Calculated properties

At the r²SCAN+rVV10 level, Ti2AuZnSb3 [P63mc, No. 186] shows a net magnetization of 0.00 μB per atom.
According to r2SCAN, Co2Pd6B [P-3m1] (remark: the magnetic order is undecided) has a net magnetization of 0.00 μB per atom.